Crystal; Symmetry; Case; Theory; Remark; Result
HgSnYb; P63mc; under biaxial strain of -2% in the (0001) plane; r2SCAN+SOC; doubtful; density of states within about 0.2 eV of the Fermi energy 1.933 states/eV per atom
CGeSi2; P-4m2; under 2.5 GPa pressure; r2SCAN+D3(BJ)-ATM; -; density of states within about 0.2 eV of the Fermi energy 0.137 states/eV per atom
CoNiPt4; P4/mmm; ε_[100] = +1.5%, uniaxial; GGA-PBEsol; -; "density of states within about 0.2 eV of the Fermi energy 1.226 states/eV per atom; spin polarisation near the Fermi level -44.52 %; maximum local spin moment 2.005 Bohr magnetons; strain energy per atom 3.176 meV per atom; uniaxial stress σ (positive in tension) 4.635 GPa"
Hf2IrMn3; R-3m; under biaxial strain of -1% in the (11-20) plane; r²SCAN; not the ground state; "density of states within about 0.2 eV of the Fermi energy 0.641 states/eV per atom; spin polarisation near the Fermi level 5.86 %; maximum local spin moment 3.186 Bohr magnetons; strain energy per atom 3.372 meV per atom; average of the two in-plane principal stresses (tension taken as positive) -3.107 GPa"
AuC2Ca; Amm2; in the CaNiC2 lattice; HSE03; -; "density of states within about 0.2 eV of the Fermi energy 0.151 states/eV per atom; Fermi-surface average of vF 7.074 10⁵ m/s"
Pt3SSe2Te3; P3m1; -; mBEEF; doubtful; density of states within about 0.2 eV of the Fermi energy 0.314 states/eV per atom
Al3BN2Sb2; Cm; -; r²SCAN; -; density of states within about 0.2 eV of the Fermi energy 0.206 states/eV per atom
AgAl2Ru3Ti2; P4/mmm; -; HSE06; -; density of states within about 0.2 eV of the Fermi energy 0.120 states/eV per atom
NPSc2; P4/mmm; -; HSE12; -; density of states within about 0.2 eV of the Fermi energy 0.028 states/eV per atom
LaYSn2; P4/mmm; on the lattice of LaYAl2; HISS; -; "density of states within about 0.2 eV of the Fermi energy 0.900 states/eV per atom; Fermi-surface average of vF 3.820 10⁵ m/s"
AlCe3N; Pm-3m; -; r²SCAN; -; "density of states within about 0.2 eV of the Fermi energy 1.092 states/eV per atom; spin polarisation near the Fermi level 53.57 %; maximum local spin moment 0.798 Bohr magnetons"
Cr2Ti; Fd-3m; ε_[111] = -0.5%, uniaxial; HSE06; -; "density of states within about 0.2 eV of the Fermi energy 0.329 states/eV per atom; strain energy per atom 0.250 meV per atom; uniaxial stress σ (positive in tension) -1.270 GPa"
NbVMo2; Fm-3m; -; OFR2; -; "density of states within about 0.2 eV of the Fermi energy 0.671 states/eV per atom; Fermi-surface average of vF 6.677 10⁵ m/s"
ZrTaIr6; P4/mmm; -; MN15-L; -; density of states within about 0.2 eV of the Fermi energy 0.423 states/eV per atom
Al2Co3Mo3; R32; -; GGA-PBEsol; -; "density of states within about 0.2 eV of the Fermi energy 0.863 states/eV per atom; VRH shear modulus G 60.83 GPa; Hill Young's modulus EH 166.9 GPa; elastic constant C11 299.9 GPa; elastic constant C12 196.8 GPa; elastic constant C13 156.5 GPa"
LaInAl; P63/mmc; -; rVV10; doubtful; density of states within about 0.2 eV of the Fermi energy 0.624 states/eV per atom
BaLaPt4; F-43m; -; MS-B86bl; -; density of states within about 0.2 eV of the Fermi energy 0.661 states/eV per atom
C2MoY; P63/mmc; in the ScMoC2 lattice; r²SCAN; -; density of states within about 0.2 eV of the Fermi energy 0.397 states/eV per atom
As4BePbSiZn; I-4; in the BeZnGeSiAs4 lattice; r²SCAN; -; density of states within about 0.2 eV of the Fermi energy 0.014 states/eV per atom
AlCo5Ta2; C222; uniaxial ε_[100] = +2.4%, ε⊥ = 0; optB86b-vdW; -; "density of states within about 0.2 eV of the Fermi energy 0.971 states/eV per atom; spin polarisation near the Fermi level -32.29 %; maximum local spin moment 0.971 Bohr magnetons"
AlBiLaO6Ti; R3; -; TPSS; -; "density of states within about 0.2 eV of the Fermi energy 0.129 states/eV per atom; spin polarisation near the Fermi level 89.99 %; maximum local spin moment 0.721 Bohr magnetons"
AgLaNiZn; R3m; in the LaRhNiZn lattice; r²SCAN; -; "density of states within about 0.2 eV of the Fermi energy 0.579 states/eV per atom; Fermi-surface average of vF 4.507 10⁵ m/s; direction-averaged Drude plasma frequency 4.588 eV; basal-plane Drude plasma energy ħω_p 5.144 eV; free-carrier plasma energy in the c direction 3.197 eV; (ρλ)_avg over directions 13.12 10⁻¹⁶ Ω m²"
Mg3NiRh2; Cmmm; -; LDA; -; density of states within about 0.2 eV of the Fermi energy 0.467 states/eV per atom
LuNi; Pm-3m; in the ScNi lattice; r2SCAN+rVV10; -; "density of states within about 0.2 eV of the Fermi energy 0.535 states/eV per atom; Fermi-surface average of vF 7.434 10⁵ m/s; maximum local spin moment 0.000 Bohr magnetons; direction-averaged Drude plasma frequency 7.018 eV; (ρλ)_avg over directions 7.257 10⁻¹⁶ Ω m²"
MgTiZn2; Fm-3m; -; HSE06; -; "density of states within about 0.2 eV of the Fermi energy 0.392 states/eV per atom; Fermi-surface average of vF 4.691 10⁵ m/s; VRH shear modulus G 49.58 GPa; Hill Young's modulus EH 124.7 GPa; elastic constant C11 123.5 GPa; elastic constant C12 66.99 GPa"
SiTa3; I4/mmm; in the Zr3Si lattice; vdW-DF-cx; -; "density of states within about 0.2 eV of the Fermi energy 1.355 states/eV per atom; Fermi-surface average of vF 2.227 10⁵ m/s"
Ge4Pb3Sn; P3m1; -; HSE06; -; density of states within about 0.2 eV of the Fermi energy 0.176 states/eV per atom
PtRhTi2Zn2; P-6m2; -; OFR2; -; density of states within about 0.2 eV of the Fermi energy 0.825 states/eV per atom
NV2; Pnnm; -; revTPSS; -; density of states within about 0.2 eV of the Fermi energy 0.611 states/eV per atom
BaInGa3; I-4m2; -; r2SCAN-L; -; density of states within about 0.2 eV of the Fermi energy 0.243 states/eV per atom
LaPd2Si; R-3m; -; HSE06; -; "density of states within about 0.2 eV of the Fermi energy 0.398 states/eV per atom; Fermi-surface average of vF 7.072 10⁵ m/s; VRH shear modulus G 23.53 GPa; Hill Young's modulus EH 65.59 GPa; elastic constant C11 158.9 GPa; elastic constant C12 85.19 GPa"
Ga2PtRh3; P2/m; under biaxial strain of +2% in the (001) plane; r²SCAN; -; "density of states within about 0.2 eV of the Fermi energy 0.690 states/eV per atom; strain energy per atom 11.87 meV per atom; average of the two in-plane principal stresses (tension taken as positive) 6.424 GPa"